Q: What does r2SCAN give for Nb4W2Ge3C3 [C2/c]?
A: The formation energy is -0.37 eV/atom.

Q: What does r²SCAN+rVV10 give for C10H10Br2N6O2Zn [P21/m, No. 11]?
A: The formation energy is -0.27 eV/atom.

Task: estimate the r2SCAN result for Ni2Pd [I4/mmm, No. 139].
Answer: formation energy 0.04 eV/atom

Task: estimate the r²SCAN+rVV10 result for Hg2OI [C2/c, No. 15].
Answer: formation energy -0.38 eV/atom

Task: estimate the r²SCAN+rVV10 result for TlUS3 [Pm-3m, No. 221].
Answer: formation energy -1.20 eV/atom

Task: estimate the r2SCAN result for La3Ir4Al7 [C2/m, No. 12].
Answer: formation energy -0.82 eV/atom

Task: estimate the r2SCAN result for Na2ScTiS4 [P2/m, No. 10].
Answer: formation energy -1.79 eV/atom

Q: What does r2SCAN give for TaVNi [Amm2]?
A: The formation energy is -0.22 eV/atom.

Q: What does r2SCAN give for Ta4Ru [I4/m, No. 87]?
A: The formation energy is -0.26 eV/atom.

Task: estimate the r2SCAN result for Ag4Cu2F9 [C2/c, No. 15].
Answer: formation energy -1.43 eV/atom

Task: estimate the r2SCAN result for PdCu4Ge [C2/m, No. 12].
Answer: formation energy -0.08 eV/atom

Task: estimate the r2SCAN result for AcGaNpO6 [P312, No. 149].
Answer: formation energy -2.97 eV/atom

Q: What does r²SCAN+rVV10 give for K2Ag2ZrSe4 [C222, No. 21]?
A: The formation energy is -1.09 eV/atom.

Q: What does r²SCAN+rVV10 give for C26H20MnN10O4S2 [P-1, No. 2]?
A: The formation energy is -0.11 eV/atom.

Q: What does r2SCAN give for ZnPdRh2O6 [Cmmm]?
A: The formation energy is -0.95 eV/atom.

Task: estimate the r2SCAN result for CeGdO2Te [I4mm].
Answer: formation energy -3.19 eV/atom

Task: estimate the r2SCAN result for Y4Mn7Ge6 [Im-3m, No. 229].
Answer: formation energy -0.48 eV/atom

Q: What does r2SCAN give for CoNi2Pt8 [C2/m, No. 12]?
A: The formation energy is -0.09 eV/atom.

Task: estimate the r2SCAN result for MnTa4Se8 [F-43m].
Answer: formation energy -0.91 eV/atom

Q: What does r2SCAN give for BaAgIn2Sn [Imm2, No. 44]?
A: The formation energy is -0.46 eV/atom.

Q: What does r2SCAN give for Ti4V2In5 [P2/m, No. 10]?
A: The formation energy is -0.14 eV/atom.

Task: estimate the r2SCAN result for Ag2Au8In3 [C2/m].
Answer: formation energy -0.09 eV/atom

Q: What does r2SCAN give for Sc4PdZnGa2 [R-3m]?
A: The formation energy is -0.68 eV/atom.

Task: estimate the r2SCAN result for YAgSn2 [P4/mmm].
Answer: formation energy -0.43 eV/atom